1. an isolated pair of neutral B and Tc atoms, lowest electronic state found, classical scattering by the repulsive part of the potential, by centre-of-mass energy: scalar-relativistic PBE0 (remark: not checked against measurements) MTCS at 100 eV 2.30 Å², MTCS at 300 eV 1.33 Å², MTCS at 1000 eV 0.610 Å², MTCS at 3000 eV 0.263 Å²